Calculated properties

We ran r²SCAN on the (10-10) surface plane of TiP (titanium(III) phosphide) (P63/mmc) and found that its E_vac − E_F is 4.4 eV.

We ran r²SCANh on lutetium silver bismuth oxide (Lu15AgBi16O48) (P1) and found that its computed electronic band gap is 3.2 eV.

When the (001) inverse spinel magnesium gallium oxide surface (Imma) is calculated with r²SCAN, the surface energy σ is 1.5 J/m^2.

When Sc6Cu3Ga intermetallic (P4/nmm) is calculated with r²SCAN, the atomic volume is 19 A^3/atom.

We ran r²SCAN on silver molybdenum oxide (AgMoO3) (Pm-3m) and found that its G-modulus is 82 GPa and its Young's modulus (Y) is 220 GPa.

We ran r²SCAN on the (011) Ga5Hg4KSe6S6 surface (P1) and found that its surface energy σ is 0.4 J/m^2.

When Mo16Ga5Al7B16 (Cmm2) is calculated with r²SCAN, the net magnetization is 0.0 μB/atom.

We ran r²SCAN on the (10-10) Ta4SiC3 surface (P63/mmc) and found that its E_vac − E_F is 3.7 eV.